Calculations on SnHgSr2 (Cmcm, orthorhombic) with r²SCAN+rVV10 yield a density of 6.53 g/cm³, an energy above competing phases of 44 meV/atom, a cohesive energy of 2.74 eV/atom and a states at Fermi level of 0.16 per eV per atom. Calculations on CuAc2RbTeSe3 (R3m, rhombohedral) with hybrid DFT (HSE06) yield a calculated least direct gap of 2.47 eV. With r²SCAN+rVV10, we obtain for BaZnI (P-3m1) an energy of formation of -1.00 eV/atom. With r²SCAN+rVV10, we obtain for strontium dibromide (Pnnm, orthorhombic) a shear modulus of 6.8 GPa and a Young's modulus of 18.3 GPa. Calculations on LiPt2In (P4/mmm) with DFT-PBEsol yield a phonon-limited resistivity at 300 K along the best direction of 3.56 μΩ cm, a ratio of the highest to the lowest resistivity by direction of 1.52, a phonon-limited resistivity at 77 K by Ziman's formula of 0.88 μΩ cm, a rise of the phonon-limited resistivity with temperature at 300 K of 0.35 % per K, a Drude lifetime of the electrons at 300 K of 21.2 fs and a plasma energy in PBEsol of 7.06 eV. Calculations on calcium amidoborane (C2, monoclinic) with at 0 K, r²SCAN+rVV10 yield a largest clamped Pockels coefficient r of 1.15 pm/V, a largest clamped n³r of 5.4 pm/V and a clamped n³r over the permittivity along the field in the best direction of 0.94 pm/V. With DFT-PBEsol, we obtain for KGeTe (Cmcm, orthorhombic) (wavelength: 633, thickness: 10) a least plasma energy over polarisations of 0.83 eV, a reflectance at 633 nm of 23 %, a plasmonic quality −ε1/ε2 at 633 nm of 0.00, a lightness L* of 57, a redness a* of -5 and a yellowness b* of 8. With hybrid DFT (HSE06), we obtain for Zn3YN3 (P6_3/mmc, hexagonal) a calculated least direct gap of 1.83 eV, a density of 6.28 g/cm³ and an energy above competing phases of 3 meV/atom. Calculations on CsB(OH)4·2H2O (Cc) with DFT (r2SCAN) yield a volume of 9.7 Å³/atom. With DFT (r2SCAN), we obtain for lithium monoarsenide (P2_12_12_1, orthorhombic) an energy of formation of -0.56 eV/atom. With hybrid DFT (HSE06), we obtain for CsClF2 (P4/mmm) a calculated least direct gap of 4.97 eV. With DFT (r2SCAN), we obtain for SiS4 (I-42d, tetragonal) an energy of formation of -0.31 eV/atom.